Computed values

With rVV10, we obtain for a free-standing 2D crystal of Mo3S3SeTe2 (No. 8) (2 ML) (remark: doubtful) an ionization potential of 4.15 eV.